HSE06+D3 predicts that RuO3 [P2_1] has a calculated direct band gap of 1.75 eV and a ρ of 4.41 g/cc.

r2SCAN+rVV10 gives ZrMgSe3 [P2_1/m] a calculated direct band gap of 0.90 eV.